Simulation summary

Calculations on P-3m1 La2O3(0001) on P63mc ZnO(0001)A with r2SCAN+rVV10 with HSE06 band edges yield a valence offset (film less substrate) of -0.153 eV and a conduction offset (film less substrate) of 2.60 eV.